Calculated properties

At the r²SCAN+U level, CaO5V2 (Pmmn) (remark: with a gain too small to trust) shows a turn angle per unit length of the magnetic spiral of 256 ° per nm and a pitch length of the magnetic spiral of 14 Å. According to r²SCAN+U, Co3MnO14Y4 (R-3m) (remark: with a gain too small to trust) has a turn angle per unit length of the magnetic spiral of 227 ° per nm, a pitch length of the magnetic spiral of 16 Å and an angular deviation δθ from collinearity for the nearest twisted spin pair in the magnetic spiral of 75 degrees.